Task: estimate the r²SCAN result for In at the (11-21)[1-100] symmetric tilt grain boundary in hcp Ru (one solute atom per 0.84 nm²) (remark: only its sign was checked against measurements; the host has moments that may be an artifact).
Answer: Rice-Wang change in the work of separation per solute atom (negative if embrittling) (solute left where the cleavage finds it) -1.89 eV and change in the work of separation per area (solute left where the cleavage finds it) -0.36 J/m²

Task: estimate the GGA-PBEsol result for Zn at the Σ13 (510)[001] symmetric tilt grain boundary in fcc Cu (one solute atom per 0.98 nm²) (remark: only its sign in r2SCAN was checked against measurements).
Answer: Rice-Wang change in the work of separation per solute atom (negative if embrittling) (solute at its most stable site on either fracture surface) -0.13 eV